DFT results

crystal  space group  system  functional  remark  result
the aqueous cleavage of the Si-O bond of SiF3-OSi(OH)F2 (a cluster model of SiO2) by HF with H3O⁺  -  3 further explicit waters, etchant at 1 mol/L, its parts already together, associative path  ωB97M-V/SMD//B3LYP-D4  this method missed its lab check  ΔE(IM3, adduct) relative to separated reactants -58.6 kJ mol⁻¹; electronic energy of the fourth saddle point (Si–O dissociation step) relative to the separated-reactant asymptote -50.3 kJ mol⁻¹; electronic energy of the post-reaction complex with respect to the separated reactants -50.0 kJ mol⁻¹
amorphous SiO2 with 4.1 OH per 100 Å² of surface  -  reaction [C7H17NO2Si]H* + Hf(NMe2)4 → [C7H17NO2Si]Hf(NMe2)3* + HNMe2 (Hf(NMe2)4 = tetrakis(dimethylamido)hafnium) at a full inhibitor layer of (3-aminopropyl)triethoxysilane (bound by APTES + H* → SiC7H18NO2* + C2H6O; 1.4 per nm²), less one molecule per cell,, 1.45 nm² cell  optB88-vdW//r2SCAN+rVV10  not checked against measurements; one patch of a glass that a learned potential made; other bonds change too; the slab has a lower form  energy change of reaction from isolated reactants to adsorbed products -1.14 eV; overall reaction energy, separated reactants to separated products -0.33 eV
Ir(111)-(2×2) with 0.25 ML of O in fcc sites  -  surface Ir atom (bonded to O and 9 Ir, and to C of the adsorbate; 1.0 Å below the adsorbate-free surface's top heavy atom) beside the adsorbed product of the step Pt(MeCp)Me3 → C9H15Pt* + H* (Pt(MeCp)Me3 dissociates at a C-H bond of the ring's methyl), coverage 0.98 per nm²  RPBE ΔSCF on r2SCAN+rVV10 geometries  its lab check passed, but had no case like this; the product may have lower forms  EB(Ir 4f7/2) (EF = 0, calibrated to one experimental line) 60.86 eV; ΔEB(Ir 4f7/2) relative to the substrate line 0.05 eV
substitutional nitrogen impurity (N_O) in amorphous InGaZnO4  -  mean over sites  HSE06 hybrid DFT  a learned potential made the glass; not checked against measurements, and a related check on crystals missed; the RPA puts such levels lower in energy  transition level ε(-/+) measured down from the CBM 0.93 eV
aqueous equilibrium [MoO3(OH)]⁻ + C2H4O3 ⇌ [MoO2(C2H2O3)(OH)(H2O)]⁻  -  ligand, in any protonation state: glycolate  PBE0-D3(BJ)/SMD//B3LYP-D4 with 12 explicit outer waters  not checked against measurements, and ωB97M-V/SMD's mean absolute error on binding constants is 1.8 log units  base-10 logarithm of the equilibrium constant at 25 °C 2.6
a-In–Ga–Zn–O with cation ratio In:Ga:Zn = 2:1:2  -  O atom (bonded to 2 In and 1 Zn; 2.96 Å from the defect) at interstitial H (charge -1; as H on metal; nearest metals In at 1.9 Å, In at 2.0 Å, Zn at 3.1 Å, Zn at 3.3 Å and Zn at 3.5 Å)  LAK on r2SCAN geometries  such values missed their lab check; a learned potential made the glass; usually not the lowest form at this charge; includes a lasting rearrangement of the glass  ¹⁷O quadrupole coupling constant (C_Q) 5.13 MHz
reaction Ru(PhEt)(chd)* → Ru(chd)* + PhEt* on Ru(10-11)  -  PhEt: ethylbenzene, chd: 1,3-cyclohexadiene  rev-vdW-DF2  this method missed its lab check; the path may rise further; only an estimate, as no saddle converged  barrier height from the adsorbed reactant to the transition state 0.84 eV; apparent activation energy relative to the gas-phase reactant -1.32 eV
thiospinel CuIr2S4  No. 227  r2SCAN structure  PBEsol + Boltzmann transport with a constant relaxation time  the same calculation in r2SCAN missed its lab check on Hall coefficients for a constant mean free path; the mean Hall coefficient's sign depends on the scattering that is assumed  low-field Hall coefficient R0 at T = 295 K -0.224 ×10⁻¹⁰ m³/C
ZrO2:Ge (6.25 cat%) in the monoclinic P21/c phase  -  clamped to the polar phase's (001) plane at 0% biaxial strain, in its own lowest orientation, one quasi-random Zr30Ge2O64 cell  DFT-LDA  not checked against measurements  pseudocubic lattice parameter, shortest axis 4.998 angstrom; intermediate pseudocubic lattice parameter 5.225 angstrom; longest edge of the pseudocubic cell 5.228 angstrom
reaction CHCHC* + O* → CCHC* + OH* on the Rh(211) surface  -  -  rev-vdW-DF2  this method missed its lab check; a much lower path may exist  E_act vs. separately adsorbed reactants 1.54 eV
SiO2 on Si3N4 (model 2)  -  Si atom (bonded to 4 N at 1.62 to 2.03 Å; 0.0 Å from the defect's centre; 6.4 Å into the amorphous Si3N4 from the interface) at a Si dangling bond (backed by three N) (charge +1; 6.4 Å into the amorphous Si3N4 from the interface) in a stack  r2SCAN ΔSCF on HSE06 geometries  atoms' shifts narrowly missed their lab check; one small model of the interface; the frozen core made Si's shifts 12% too large in test molecules  Si 2p CLS vs. the same atom with the defect absent 1.70 eV
reaction 3 RhF6(g) + 17/2 SiH3N(CH3)2(g) → Rh3Si4(s) + 9/2 SiF4(g) + 17/2 HN(CH3)2(g) + 17/2 H2(g)  -  -  RPBE//rev-vdW-DF2  this method missed its lab check, putting depositions too far uphill  electronic energy change of the reaction, ΔE -47.20 eV; ΔG at 200 °C with each gas at 1 bar -52.07 eV; ΔG at 300 °C with each gas at 1 bar -53.14 eV; ΔG at 400 °C with each gas at 1 bar -54.20 eV
anatase TiO2 with 2 B for Ti and 1 O vacancy in 8 formula units  -  lowest arrangement found, stress-free, space group P1, the ideal anatase cell's axes a ≤ b  PBEsol on r2SCAN+rVV10 geometries  not checked against measurements; the anatase cell is probably only metastable  mean Born effective charge Z*aa of O -2.81 e; mean oxygen dynamical effective charge along the b axis -2.76 e; mean Born effective charge Z*cc of O -2.19 e
gas-phase dissociation SiMe(OH)⁻ → Si(OH)⁻ + CH3  -  -  ωB97M-V//ωB97X-D3(BJ)  not checked against measurements; more diffuse functions might bind the anion more; the ion is at best metastable  E_diss at 0 K 2.84 eV
electron-induced dipolar dissociation of gaseous SnF2Cl2 into F⁻ and SnFCl2⁺  -  -  CCSD(T)//ωB97X-D3(BJ)  not checked against measurements  thermochemical threshold at 0 K 10.38 eV
m-hafnia  -  Mo_Hf defect, net spin 1 μB at charge +1 and 2 μB at charge 0  DD-r2SCAN  the host also self-traps holes; such values missed their lab check  free-to-bound emission linewidth at 0 K (hole capture in charge state 0) 0.53 eV